First-principles data

Crystal; Space group; Case; Method; Median heat-carrier MFP [nm]; Median vg (heat carriers) [km/s]; τ_median of heat-conducting phonons [ps]
AgCuAl2O4; P-6m2; at 300 K; r²SCAN; 44; 4.7; 8.0